DFT results

At the r²SCAN+rVV10 level, the reaction [C2H5O]* + MoO2Cl2 → Cl* + [C2H5O]MoO2Cl at a full inhibitor layer of ethanol (bound by EtOH + OH* → C2H5O* + H2O; 5.4 per nm²), less one molecule per cell, on a-Al₂O₃ slab with 7.2 surface OH per nm² (1.11 nm² periodic slab model) (remark: not checked against measurements; one patch of a glass that a learned potential made; the slab has a lower form) shows a ΔETS (vs. separated reactants) of -0.53 eV, a barrier height measured from the adsorbed state of 0.42 eV, an E(adsorbed products) − E(separated reactants) of -0.82 eV and a ΔE_rxn (separated reactants → separated products) of -0.34 eV.